Calculated properties

With PBE0-D3(BJ)//ωB97X-D3(BJ), we obtain for the gas-phase dissociative electron attachment e⁻ + AlH3(PMe3) → AlH3⁻ + PMe3 (remark: not checked against measurements) a thermochemical reaction threshold ΔE(0 K) of 0.75 eV. Calculations on CH3C(CH2)C(CH3)CHO(a) → CH3C(CH)C(CH3)CHO(a) + H(a) on the Ru(10-15) facet with rev-vdW-DF2 (remark: this method missed its lab check) yield an activation energy from the adsorbed reactant of 0.90 eV. Calculations on the Hf(Mg) defect in rock-salt MgO (defects of charge +2 at 1×10²⁰ cm⁻³, 300 K, single-mode relaxation time approximation, no scattering by free electrons or holes) with PBEsol (partly with r2SCAN force constants) + T-matrix and Boltzmann transport (remark: the same calculation in r2SCAN missed its lab check on dopants that give free carriers; the defect's scattering is probably a little low) yield a cut-off frequency below which phonon modes account for 50% of the lattice heat conduction of 6.7 THz and a mean free path below which phonons carry 50% of the heat of 20 nm. Calculations on the C_Se/V_Se complex (vacancy on the opposite side of the layer) in free-standing monolayer 2H-WSe2 with r2SCAN+rVV10 (remark: not checked against measurements) yield a pair binding energy for neutral defects (positive if bound) of 1.26 eV. With r2SCAN, we obtain for a Zn atom (bonded to 4 O; to 5 O without the defect; 2.02 Å from the defect) at an O vacancy (charge 0; the missing O was bonded to 1 In, 2 Ga and 1 Zn; nearest metals Ga at 1.5 Å, In at 1.9 Å, Zn at 2.0 Å, Ga at 2.4 Å and In at 3.2 Å) in amorphous In-Ga-Zn oxide (In:Ga:Zn = 2:1:3) (remark: such values missed their lab check; a learned potential made the glass) an electric quadrupole interaction constant C_Q(⁶⁷Zn) of 13.1 MHz and an electric field gradient asymmetry parameter of 0.25. With r2SCAN, we obtain for the Mg(Ga)–B(Ga) complex in wurtzite GaN (q = -1) a net Bader charge of one nitrogen atom located 1.0 Å from the centre of the defect of -1.88 e, an average Bader charge of 2 N atoms 2.3 Å from the defect center of -1.71 e, an average Bader charge of 2 N atoms 2.6 Å from the defect center of -1.72 e, a net Bader charge of one gallium atom located 2.6 Å from the centre of the defect of 1.59 e, an average Bader charge of 3 Ga atoms 2.7 Å from the defect center of 1.59 e and a net Bader charge of one nitrogen atom located 3.1 Å from the centre of the defect of -1.72 e. With LDA, we obtain for (Y, F) co-substituted perovskite BaTiO3 (1 Y on Ti sites and 1 F on O sites per 8 formula units) (lowest-energy configuration found, zero stress, space group P1, pseudocubic axes with a ≤ b ≤ c) (remark: not checked against measurements) an a of 3.990 Å, a b of 4.008 Å, a c-axis lattice constant of 4.025 Å, a V per formula unit of 64.35 Å³, an average inter-octahedral bond angle at the shared anions of 172.5 ° and a maximum lattice angle deviation from 90° of 0.2 °. Calculations on P42/nmc-phase HfO2 with 6.25% Si on the cation sublattice, dopants filling neighbouring cation planes one by one, the planes normal to the b axis of the polar phase (no applied stress or strain, modeled with a Hf30Si2O64 cell) with r2SCAN+rVV10 yield a cell volume normalized per cation site of 32.57 Å³.